PBEsol predicts that Ge substituting for Ga (site 1 of 2) in YScGaN3 (P3m1) (16.7% Ge) has a unit cell dimension a of 3.217 Å, a unit-cell parameter c of 15.43 Å, an average of the 6 shortest interatomic distances from the doping site of 2.131 Å and a relative variation of the volume per atom of -0.433 %.
PBE predicts that ordered In0.4Al0.6Sb (Cm, no. 8) has a unit cell dimension a of 7.827 Å, a length of lattice vector b of 4.519 Å and a unit-cell parameter c of 18.64 Å.
r²SCAN predicts that Ge substituting for Ga in CrGaO3 (R3c) (12.5% Ge) has a unit cell dimension a of 5.017 Å, a unit-cell parameter c of 13.53 Å, an average of the 6 shortest interatomic distances from the doping site of 1.933 Å and a relative variation of the volume per atom of 0.708 %.
As measured, Mo3TlSe3 (P63/m) has a = 8.94, c = 4.5 Å (Tl2Mo6Se6 type, X-ray diffraction). PBEsol gives the molybdenum thallium selenide Mo3TlSe3 (P6_3/m, no. 176) a unit cell dimension a of 8.895 Å, a unit-cell parameter c of 4.473 Å, a crystal density of 7.900 g/cm3, an avg. NN distance r_NN of 2.709 Å and a minimum nearest-neighbour distance of 2.597 Å.